compound, symmetry, system, method, remark, result
ScCoC2, P4/nmm, (001) surface, r2SCAN meta-GGA, -, adsorption energy of the undissociated NH3 molecule with the r²SCAN meta-GGA -0.82 eV
Nb6AlSb, Pm-3, -, r2SCAN meta-GGA, the magnetic order is undecided, magnetic moment 0.16 μB/atom